DFT results

We ran r2SCAN with semicore states on the 36 Zn atoms in amorphous In-Zn oxide (In:Zn = 1:1) (defect-free, quenched sample 6) (remark: such values missed their lab check; a learned potential made the glass) and found that its absolute zinc-67 quadrupolar coupling C_Q averaged over all zinc atoms is 23.0 MHz, its mean absolute ⁶⁷Zn C_Q of the 30 ZnO4 sites is 24.0 MHz and its mean absolute ⁶⁷Zn C_Q of the 5 ZnO5 sites is 20.0 MHz.
We ran r2SCAN with semicore states on the 18 Zn atoms in a-InGaZnO (In:Ga:Zn = 2:1:1) (pristine, quenched model 8) (remark: such values missed their lab check; a learned potential made the glass) and found that its absolute zinc-67 quadrupolar coupling C_Q averaged over all zinc atoms is 22.8 MHz, its mean absolute ⁶⁷Zn C_Q of the 14 ZnO4 sites is 22.9 MHz and its mean absolute ⁶⁷Zn C_Q of the 3 ZnO5 sites is 27.2 MHz.